Experimentally, RbBO2 (R-3c) has a = 13.21, c = 7.78 Å. At the DFT-LDA level, RbBO2 (R-3c) shows a lattice parameter a of 12.930 Å and a c-axis length of 7.392 Å.